Calculated properties

Pd8CuP2 (palladium copper phosphide) [C2/m]
functional: DFT-r2SCAN
free-carrier plasma frequency: 4.06 eV
rms electron group velocity at E_F: 4.67 ×10⁵ m/s
electrical resistivity times electron MFP: 15.1 ×10⁻¹⁶ Ω m²
minimum plasma energy ħω_p: 3.72 eV
largest principal value of ω_p: 4.29 eV
ρλ product along the best axis: 13.9 ×10⁻¹⁶ Ω m²

RuB (ruthenium boride) [I41md]
functional: DFT-r2SCAN
avg. Bader vol. (Ru): 13.2 Å3
avg. Bader vol. (B): 7.1 Å3

intermetallic TiIr4Ga3 [Pmma]
functional: DFT-r2SCAN
perceptual lightness L*: 75
CIELAB a*: 4
b* coordinate in CIELAB colour space: 3
chroma C*: 5

Rb3Tl3CaCl8 [R-3m]
functional: r²SCAN+rVV10
normalized first moment of the occupied Cl 3p projected density of states about the VBM: -1.49 eV